At the HSE level, N substituting for O in YAG (Al$_5$Y$_3$O$_{12}$) in Ia-3d, no. 230 (with the pure elements as reservoirs) (remark: not checked against measurements) shows a defect formation energy E^f for a mid-gap Fermi level of 5.34 eV, a defect charge state q (E$_F$ at midgap) of -1 e, an E$_{form}$ at the VBM (q = +4) of -0.83 eV, an E$_{form}$ at the VBM (q = +2) of 2.41 eV, an E$_{form}$ at the VBM (q = 0) of 5.75 eV and an E$_{form}$ at the VBM (q = -1) of 8.49 eV.
At the r2SCAN with HSE06 band edges level, Cd substituting for Si in 4H-SiC in P6$_3$mc, no. 186 (on the 2b site with 4 C neighbours at a mean 1.89 Å, with the pure elements as reservoirs) (remark: not converged with the cell's size; not checked against measurements) shows a defect formation energy E^f for a mid-gap Fermi level of 5.81 eV and a defect charge state q (E$_F$ at midgap) of -1 e.